[r²SCAN] La2PdCuGe2 (No. 187), P = 6 GPa: volume per atom = 21.3 Å³ per atom
[r²SCAN] RuRh3Al4 (No. 123): volume per atom = 13.2 Å³ per atom
[BLYP] Co2FeZn (No. 123): volume per atom = 12.2 Å³ per atom
[PET-MAD-S 1.6 (machine-learned potential)] HgBe2SSe2 (No. 156): volume per atom = 19.8 Å³ per atom
[HISS] Hg2Be3S2Te3 (No. 44): volume per atom = 23.2 Å³ per atom
[HSE06] BiTlF6 (No. 148): volume per atom = 21.2 Å³ per atom
[AM05] Ag5BrI4 (No. 139), -2% (110) biaxial strain: volume per atom = 26.4 Å³ per atom
[PBEsol] Ba4ZnCd (P2/m): volume per atom = 41.9 Å³ per atom